First-principles data

r²SCAN+U+rVV10 predicts that Cr(NH3)F3 (space group No. 39) has a fluorine 2p occupation number per atom of 5.6 and an occupied F 2p band centre relative to the VBM of -3.55 eV. r2SCAN predicts that the Sr-Ca-Zn compound SrCa5Zn6 (space group No. 65) has a zinc 3d occupation number per atom of 10 and a centroid of the occupied Zn 3d PDOS (EF = 0) of -7.17 eV. r2SCAN predicts that the Sr-Ga-Sn compound Sr2GaSn3 (space group No. 8) has a tin 5p occupation number per atom of 3.1 and a centroid of the occupied Sn 5p PDOS (EF = 0) of -2.20 eV. r2SCAN gives Cs2Cd(SeO3)2 (space group No. 166) an oxygen 2p occupation number per atom of 5.0 and an occupied O 2p band centre relative to the VBM of -2.06 eV. r2SCAN gives CoRhPt2 (space group P4mm) a cobalt 3d occupation number per atom of 7.6, a centroid of the occupied Co 3d PDOS (EF = 0) of -3.03 eV, a rhodium 4d occupation number per atom of 8.2, a centroid of the occupied Rh 4d PDOS (EF = 0) of -2.86 eV, a platinum 5d occupation number per atom of 9.0 and a centroid of the occupied Pt 5d PDOS (EF = 0) of -3.47 eV. r²SCAN+U gives orthorhombic Pb2MnWO6 (space group No. 62) a tungsten 5d occupation number per atom of 3.0, an occupied W 5d band centre relative to the VBM of -5.32 eV, an oxygen 2p occupation number per atom of 5.0 and an occupied O 2p band centre relative to the VBM of -3.48 eV. r2SCAN predicts that the La-Pd-Ga compound La2Pd5Ga3 (space group No. 72) has a gallium 4s occupation number per atom of 1.2, a centroid of the occupied Ga 4s PDOS (EF = 0) of -6.67 eV, a gallium 4p occupation number per atom of 2.1 and a centroid of the occupied Ga 4p PDOS (EF = 0) of -2.85 eV. r2SCAN gives the Pt-Ga compound PtGa5 (space group No. 140) a platinum 5d occupation number per atom of 8.8, a centroid of the occupied Pt 5d PDOS (EF = 0) of -4.69 eV, a gallium 4s occupation number per atom of 1.1, a centroid of the occupied Ga 4s PDOS (EF = 0) of -6.31 eV, a gallium 4p occupation number per atom of 2.0 and a centroid of the occupied Ga 4p PDOS (EF = 0) of -4.39 eV. r2SCAN predicts that the Zr-Fe-Zn compound ZrFeZn (space group No. 74) has a zirconium 4d occupation number per atom of 3.3, a centroid of the occupied Zr 4d PDOS (EF = 0) of -1.79 eV, an iron 3d occupation number per atom of 6.8, a centroid of the occupied Fe 3d PDOS (EF = 0) of -2.42 eV, a zinc 3d occupation number per atom of 9.9 and a centroid of the occupied Zn 3d PDOS (EF = 0) of -7.21 eV. r²SCAN+rVV10 gives C14H19NO3 (space group No. 9) a nitrogen 2p occupation number per atom of 3.8 and an occupied N 2p band centre relative to the VBM of -5.51 eV. r2SCAN gives SrTiPt2Al (space group I-4m2) a titanium 3d occupation number per atom of 2.8, a centroid of the occupied Ti 3d PDOS (EF = 0) of -2.38 eV, a platinum 5d occupation number per atom of 9.0, a centroid of the occupied Pt 5d PDOS (EF = 0) of -3.99 eV, an aluminum 3p occupation number per atom of 2.4 and a centroid of the occupied Al 3p PDOS (EF = 0) of -3.36 eV. r²SCAN+rVV10 predicts that BaSrBiAt (space group No. 160) has an astatine 6p occupation number per atom of 5.7 and an occupied At 6p band centre relative to the VBM of -3.60 eV.